An O atom (bonded to 2 In and 1 Ga; 3.01 Å from the defect) at an O vacancy (charge 0; the missing O was bonded to 4 In; nearest metals In at 1.8 Å, In at 1.9 Å, In at 2.3 Å, In at 2.8 Å and Zn at 3.8 Å) in non-crystalline In–Ga–Zn oxide with [In]:[Ga]:[Zn] = 3:1:1 was studied in LAK on r2SCAN geometries (remark: such values missed their lab check; a learned potential made the glass; the structure isn't a minimum in HSE06; includes a lasting rearrangement of the glass), where its oxygen-17 quadrupolar coupling C_Q equals 4.68 MHz.
An O atom (neighbours Ga at 1.85 Å (which has 4 O), Ga at 1.92 Å (4 O), Ga at 2.06 Å (4 O); 2.32 Å from the defect) at an O vacancy holding one H (charge +1; as H on metal; the missing O was bonded to 3 Ga and 1 Zn; nearest metals Ga at 1.8 Å, Ga at 2.0 Å, Ga at 2.4 Å, Zn at 2.6 Å and Ga at 3.6 Å) in non-crystalline In–Ga–Zn oxide with [In]:[Ga]:[Zn] = 1:4:1 was studied in HSE06 on r2SCAN geometries (remark: such values missed their lab check; a learned potential made the glass), where its oxygen-17 quadrupolar coupling C_Q equals 6.38 MHz and its quadrupolar asymmetry parameter ηQ equals 0.62.
An O atom (bonded to 2 In and 2 Zn at 1.98 to 2.22 Å) in non-crystalline In-Zn oxide of metal composition In:Zn = 1:2 (defect-free, melt-quenched sample 6) was studied in LAK on r2SCAN geometries (remark: such values missed their lab check; a learned potential made the glass; the sign means little, as η is near 1), where its oxygen-17 quadrupolar coupling C_Q equals -2.31 MHz.
Within LAK on r2SCAN geometries, an O atom (bonded to 2 In and 1 Ga; 2.52 Å from the defect) at an O vacancy holding two H (charge +2; as one H on metal and a hydroxyl; the missing O was bonded to 3 In and 1 Ga; nearest metals In at 2.0 Å, In at 2.2 Å, Ga at 2.4 Å, In at 2.8 Å and In at 3.8 Å) in amorphous In-Ga oxide (In:Ga = 1:1) (remark: such values missed their lab check; a learned potential made the glass) is found to have an oxygen-17 quadrupolar coupling C_Q of 3.44 MHz.
An O atom (bonded to 2 In and 1 Zn; 3.71 Å from the defect) at an O vacancy with one H 3.4 Å away (charge -1; as H on metal; the missing O was bonded to 4 Zn; the metals nearest to the vacant site are In at 1.8 Å, Zn at 1.9 Å, Zn at 1.9 Å, Zn at 2.7 Å and Zn at 3.1 Å) in non-crystalline In-Zn oxide of metal composition In:Zn = 1:3 was studied in HSE06 on r2SCAN geometries (remark: such values missed their lab check; a learned potential made the glass; it may ionize in a larger cell; metals trap two of the electrons, and in HSE06 such forms are almost never as stable as charge +1; the sign means little, as η is near 1), where its oxygen-17 quadrupolar coupling C_Q equals -3.22 MHz.
Within LAK on r2SCAN geometries, an O atom (bonded to 1 In and 2 Ga; 2.86 Å from the defect) at an O vacancy with one H 2.5 Å away (charge -1; as H on metal; the missing O was bonded to 2 In, 1 Ga and 1 Zn; the metals nearest to the vacant site are In at 1.6 Å, Ga at 1.7 Å, Zn at 2.3 Å, In at 2.6 Å and In at 3.5 Å) in amorphous In-Ga-Zn oxide (In:Ga:Zn = 2:3:1) (remark: such values missed their lab check; a learned potential made the glass; metals trap two of the electrons, and in HSE06 such forms are almost never as stable as charge +1) is found to have an oxygen-17 quadrupolar coupling C_Q of 4.43 MHz.
An O atom (bonded to 4 In; 2.93 Å from the defect) at interstitial H (charge +1; as a hydroxyl; nearest metals In at 2.5 Å, In at 2.6 Å, Ga at 2.6 Å, In at 3.0 Å and In at 3.3 Å) in non-crystalline In-Ga oxide of metal composition In:Ga = 2:1 was studied in LAK on r2SCAN geometries (remark: such values missed their lab check; a learned potential made the glass; the sign means little, as η is near 1), where its oxygen-17 quadrupolar coupling C_Q equals -1.96 MHz.
An O atom (bonded to 3 In and 1 Ga; 2.59 Å from the defect) at interstitial H (charge -1; as a hydroxyl; nearest metals In at 2.6 Å, Ga at 2.6 Å, In at 2.6 Å, In at 2.6 Å and Ga at 2.9 Å) in non-crystalline In–Ga–Zn oxide with [In]:[Ga]:[Zn] = 3:2:1 was studied in r2SCAN (remark: such values missed their lab check; a learned potential made the glass; it may ionize in a larger cell; metals trap two of the electrons, and in HSE06 such forms are almost never as stable as charge +1), where its oxygen-17 quadrupolar coupling C_Q equals -2.91 MHz and its quadrupolar asymmetry parameter ηQ equals 0.30.
An O atom (bonded to 4 Ga; 2.93 Å from the defect) at interstitial H (charge -1; as H on metal; nearest metals Ga at 1.5 Å, In at 2.2 Å, Ga at 2.7 Å, Ga at 3.1 Å and Ga at 3.2 Å) in amorphous In-Ga oxide (In:Ga = 1:5) was studied in HSE06 on r2SCAN geometries (remark: such values missed their lab check; a learned potential made the glass; usually not the lowest form at this charge), where its oxygen-17 quadrupolar coupling C_Q equals -2.37 MHz.
An O atom (bonded to 1 In, 2 Ga and 1 Zn at 1.87 to 2.57 Å) in amorphous In-Ga-Zn oxide (In:Ga:Zn = 2:1:3) (defect-free, quenched sample 6) was studied in LAK on r2SCAN geometries (remark: such values missed their lab check; a learned potential made the glass), where its oxygen-17 quadrupolar coupling C_Q equals 3.07 MHz.
Within r2SCAN, an O atom (bonded to 3 In; 2.44 Å from the defect) at an O vacancy holding two H (charge 0; as two H on metals; the missing O was bonded to 3 In and 1 Ga; nearest metals Ga at 2.1 Å, In at 2.2 Å, In at 2.2 Å, In at 2.3 Å and In at 3.6 Å) in amorphous In-Ga oxide (In:Ga = 3:1) (remark: such values missed their lab check; a learned potential made the glass) is found to have an oxygen-17 quadrupolar coupling C_Q of 3.57 MHz and a quadrupolar asymmetry parameter ηQ of 0.57.
An O atom (bonded to 2 Ga and 1 Zn at 1.81 to 1.97 Å) in amorphous Ga-Zn oxide (Ga:Zn = 5:1) (defect-free, quenched sample 8) was studied in r2SCAN with semicore states (remark: such values missed their lab check; a learned potential made the glass), where its oxygen-17 quadrupolar coupling C_Q equals 5.63 MHz.
An O atom (neighbours Zn at 1.92 Å (which has 4 O), Zn at 2.06 Å (4 O), In at 2.13 Å (5 O), In at 2.37 Å (6 O); 2.03 Å from the defect) at an O vacancy (charge +2; the missing O was bonded to 1 In and 3 Zn; nearest metals Zn at 2.2 Å, In at 2.2 Å, Zn at 2.3 Å, Zn at 2.3 Å and In at 2.8 Å) in non-crystalline In–Ga–Zn oxide with [In]:[Ga]:[Zn] = 5:1:3 was studied in HSE06 on r2SCAN geometries (remark: such values missed their lab check; a learned potential made the glass), where its oxygen-17 quadrupolar coupling C_Q equals 2.21 MHz and its quadrupolar asymmetry parameter ηQ equals 0.19.
Within HSE06 on r2SCAN geometries, an O atom (bonded to 1 In, 1 Ga and 1 Zn; to 1 In, 1 Ga and 2 Zn without the defect; 3.38 Å from the defect) at interstitial H (charge +1; as a hydroxyl; nearest metals Zn at 2.4 Å, Zn at 2.4 Å, Zn at 2.7 Å, In at 2.8 Å and Ga at 2.9 Å) in InGaZnO4 (amorphous, low density, 5.24 g/cm³) (remark: such values missed their lab check; a learned potential made the glass; includes a lasting rearrangement of the glass; the sign means little, as η is near 1) is found to have an oxygen-17 quadrupolar coupling C_Q of 4.88 MHz.
An O atom (bonded to 1 Ga and 3 Zn at 1.97 to 2.00 Å) in non-crystalline Ga-Zn oxide of metal composition Ga:Zn = 1:5 (defect-free, melt-quenched sample 6) was studied in LAK on r2SCAN geometries (remark: such values missed their lab check; a learned potential made the glass; the sign means little, as η is near 1), where its oxygen-17 quadrupolar coupling C_Q equals 2.76 MHz.
An O atom (bonded to 2 Ga and 1 Zn at 1.82 to 1.91 Å) in amorphous Ga-Zn oxide (Ga:Zn = 2:1) (defect-free, quenched sample 8) was studied in LAK on r2SCAN geometries (remark: such values missed their lab check; a learned potential made the glass), where its oxygen-17 quadrupolar coupling C_Q equals 4.15 MHz.
Within LAK on r2SCAN geometries, an O atom (bonded to 4 In at 2.14 to 2.26 Å) in amorphous In-Ga-Zn oxide (In:Ga:Zn = 10:1:1) (defect-free, quenched sample 7) (remark: such values missed their lab check; a learned potential made the glass) is found to have an oxygen-17 quadrupolar coupling C_Q of 2.63 MHz.
An O atom (bonded to 2 Ga and 1 Zn at 1.84 to 2.01 Å) in amorphous In-Ga-Zn oxide (In:Ga:Zn = 1:3:6) (defect-free, quenched sample 5) was studied in r2SCAN with semicore states (remark: such values missed their lab check; a learned potential made the glass), where its oxygen-17 quadrupolar coupling C_Q equals 5.43 MHz.
Within LAK on r2SCAN geometries, an O atom (bonded to 3 Ga at 1.83 to 1.91 Å) (the 3rd highest in coupling of 5 such) in amorphous-phase Ga2O3 (defect-free, melt-quenched sample 5) (remark: such values missed their lab check; a learned potential made the glass) is found to have an oxygen-17 quadrupolar coupling C_Q of 5.68 MHz.
Within LAK on r2SCAN geometries, an O atom (bonded to 1 In and 2 Zn; 3.03 Å from the defect) at an O vacancy holding one H (charge -1; as H on metal; the missing O was bonded to 1 In, 1 Ga and 2 Zn; nearest metals Ga at 1.9 Å, Zn at 2.1 Å, In at 2.4 Å, Zn at 2.6 Å and In at 3.3 Å) in amorphous In-Ga-Zn oxide (In:Ga:Zn = 1:1:4) (remark: such values missed their lab check; a learned potential made the glass; it may ionize in a larger cell; metals trap two of the electrons, and in HSE06 such forms are almost never as stable as charge +1) is found to have an oxygen-17 quadrupolar coupling C_Q of 5.05 MHz.
Within HSE06 on r2SCAN geometries, an O atom (bonded to 4 In; 3.20 Å from the defect) at interstitial H (charge -1; as a hydroxyl; nearest metals In at 2.5 Å, In at 2.6 Å, In at 2.6 Å, In at 2.7 Å and In at 3.0 Å) in amorphous-phase In2O3 (remark: such values missed their lab check; a learned potential made the glass; it may ionize in a larger cell; metals trap two of the electrons, and in HSE06 such forms are almost never as stable as charge +1; includes a lasting rearrangement of the glass) is found to have an oxygen-17 quadrupolar coupling C_Q of 1.23 MHz.
An O atom (bonded to 2 In and 1 Ga; 2.95 Å from the defect) at an O vacancy with one H 2.7 Å away (charge -1; as H on metal; the missing O was bonded to 2 In and 2 Zn; the metals nearest to the vacant site are In at 1.7 Å, Zn at 1.9 Å, In at 2.0 Å, Zn at 2.7 Å and Ga at 3.6 Å) in amorphous In-Ga-Zn oxide (In:Ga:Zn = 5:1:6) was studied in HSE06 on r2SCAN geometries (remark: such values missed their lab check; a learned potential made the glass; it may ionize in a larger cell; metals trap two of the electrons, and in HSE06 such forms are almost never as stable as charge +1), where its oxygen-17 quadrupolar coupling C_Q equals 5.34 MHz.
Within r2SCAN, an O atom (bonded to 1 In, 1 Ga and 1 Zn; 3.94 Å from the defect) at an O vacancy (charge +2; the missing O was bonded to 2 Ga; nearest metals Ga at 1.6 Å, Ga at 2.7 Å, Zn at 2.8 Å, Ga at 3.1 Å and In at 3.5 Å) in amorphous In-Ga-Zn oxide (In:Ga:Zn = 1:3:2) (remark: such values missed their lab check; a learned potential made the glass; includes a lasting rearrangement of the glass) is found to have an oxygen-17 quadrupolar coupling C_Q of -4.25 MHz and a quadrupolar asymmetry parameter ηQ of 0.67.
An O atom (bonded to 2 In and 1 Ga; 3.79 Å from the defect) at an O vacancy (charge +2; the missing O was bonded to 3 Ga; nearest metals Ga at 1.8 Å, Ga at 2.1 Å, Ga at 2.8 Å, In at 3.1 Å and Ga at 3.5 Å) in non-crystalline In-Ga oxide of metal composition In:Ga = 1:2 was studied in HSE06 on r2SCAN geometries (remark: such values missed their lab check; a learned potential made the glass), where its oxygen-17 quadrupolar coupling C_Q equals 4.64 MHz.
An O atom (bonded to 1 In, 1 Ga and 1 Zn at 1.86 to 2.07 Å) in non-crystalline In–Ga–Zn oxide with [In]:[Ga]:[Zn] = 4:1:1 (defect-free, melt-quenched sample 7) was studied in LAK on r2SCAN geometries (remark: such values missed their lab check; a learned potential made the glass), where its oxygen-17 quadrupolar coupling C_Q equals 4.59 MHz.
Within LAK on r2SCAN geometries, an O atom (bonded to 1 In, 1 Ga and 2 Zn at 1.83 to 2.26 Å) in non-crystalline In–Ga–Zn oxide with [In]:[Ga]:[Zn] = 2:1:1 (defect-free, melt-quenched sample 8) (remark: such values missed their lab check; a learned potential made the glass) is found to have an oxygen-17 quadrupolar coupling C_Q of 3.19 MHz.
Within LAK on r2SCAN geometries, an O atom (bonded to 2 Ga and 1 Zn; 2.93 Å from the defect) at an O vacancy (charge 0; the missing O was bonded to 2 Ga and 1 Zn; nearest metals Ga at 1.5 Å, Ga at 1.7 Å, Zn at 2.5 Å, Ga at 3.5 Å and Ga at 3.8 Å) in non-crystalline Ga-Zn oxide of metal composition Ga:Zn = 1:1 (remark: such values missed their lab check; a learned potential made the glass) is found to have an oxygen-17 quadrupolar coupling C_Q of 4.45 MHz.
Within HSE06 on r2SCAN geometries, an O atom (bonded to 2 Ga and 1 Zn; 3.68 Å from the defect) at an O vacancy holding two H (charge +2; as one H on metal and a hydroxyl; the missing O was bonded to 1 In, 1 Ga and 1 Zn; nearest metals Zn at 1.9 Å, Ga at 2.1 Å, In at 2.9 Å, Ga at 3.3 Å and Ga at 3.3 Å) in non-crystalline In–Ga–Zn oxide with [In]:[Ga]:[Zn] = 1:2:1 (remark: such values missed their lab check; a learned potential made the glass) is found to have an oxygen-17 quadrupolar coupling C_Q of 5.75 MHz.
An O atom (bonded to 4 Zn; 2.92 Å from the defect) at an O vacancy holding one H (charge -1; as H on metal; the missing O was bonded to 4 Zn; nearest metals Zn at 1.7 Å, Zn at 1.8 Å, Zn at 1.9 Å, Zn at 2.1 Å and Zn at 3.2 Å) in non-crystalline In-Zn oxide of metal composition In:Zn = 1:5 was studied in r2SCAN (remark: such values missed their lab check; a learned potential made the glass; it may ionize in a larger cell; metals trap two of the electrons, and in HSE06 such forms are almost never as stable as charge +1), where its oxygen-17 quadrupolar coupling C_Q equals -1.40 MHz and its quadrupolar asymmetry parameter ηQ equals 0.79.
An O atom (bonded to 4 In; to 4 In and 1 Zn without the defect; 3.73 Å from the defect) at interstitial H (charge +1; as a hydroxyl; nearest metals In at 2.6 Å, In at 2.7 Å, In at 2.8 Å, In at 2.9 Å and In at 3.0 Å) in amorphous In-Zn oxide (In:Zn = 2:1) was studied in r2SCAN (remark: such values missed their lab check; a learned potential made the glass), where its oxygen-17 quadrupolar coupling C_Q equals 1.50 MHz and its quadrupolar asymmetry parameter ηQ equals 0.53.
An O atom (bonded to 2 Ga and 1 Zn; 3.56 Å from the defect) at an O vacancy with one H 4.8 Å away (charge -1; as H on metal; the missing O was bonded to 1 In and 2 Zn; the metals nearest to the vacant site are In at 1.4 Å, Zn at 2.0 Å, Zn at 2.5 Å, Zn at 3.1 Å and Zn at 3.3 Å) in amorphous In-Ga-Zn oxide (In:Ga:Zn = 1:1:2) was studied in LAK on r2SCAN geometries (remark: such values missed their lab check; a learned potential made the glass; metals trap two of the electrons, and in HSE06 such forms are almost never as stable as charge +1), where its oxygen-17 quadrupolar coupling C_Q equals 4.62 MHz.